First-principles data

trigonal Rb3Np(PO4)2 (space group #164) / r2SCAN+U / EFG Vzz (P) -2.88 ×10²¹ V/m² / asymmetry parameter η of the P EFG tensor 0.00
La4BiTe2Se (space group P2/m) / r2SCAN+rVV10 / lanthanum 5d density of states at the Fermi energy per eV per lanthanum atom 0.73 / lanthanum 4f density of states at the Fermi energy per eV per lanthanum atom 0.16 / bismuth 6s density of states at the Fermi energy per eV per bismuth atom 0.003 / bismuth 6p density of states at the Fermi energy per eV per bismuth atom 0.10 / tellurium 5s density of states at the Fermi energy per eV per tellurium atom 0.004 / tellurium 5p density of states at the Fermi energy per eV per tellurium atom 0.067
triclinic C13H12N4O (space group #2) / r2SCAN+rVV10 / carbon 2p occupation number per atom 2.7 / VBM-referenced center of mass of the occupied C 2p partial DOS -5.12 eV / hydrogen 1s occupation number per atom 0.7 / VBM-referenced center of mass of the occupied H 1s partial DOS -5.83 eV / oxygen 2p occupation number per atom 4.6 / VBM-referenced center of mass of the occupied O 2p partial DOS -3.31 eV
SrCaAg4In2 (space group R-3m) / r2SCAN / rigidity modulus 20.0 GPa / E-modulus 50.8 GPa / ν 0.27 / ρ 6.78 g/cm3 / incompressibility K 24.3 GPa / universal anisotropic index 3.6
tetragonal SrPd9Al2 (space group #141) / r2SCAN / CIELAB lightness 79 / CIELAB a* -1 / b* 3 / chroma C* 3
BiSbSe3 (space group Pnma) / r2SCAN+rVV10 shifted to the HSE06 gap / index of refraction for a-polarized light (589 nm) 4.97 / b-axis refractive index at 589 nm 5.45 / refractive index at 589 nm for light polarized along c 4.80
AgCuIn2S4 (space group I-42m) / r2SCAN / mean Bader charge on silver atoms 0.40 e / mean Bader charge on copper atoms 0.54 e / mean Bader charge on indium atoms 1.33 e / mean Bader charge on sulfur atoms -0.90 e
monoclinic CrMo2Te2Se4 (space group #7) / r2SCAN+rVV10 / Fermi-level DOS including spin-orbit effects 0.06 per eV per atom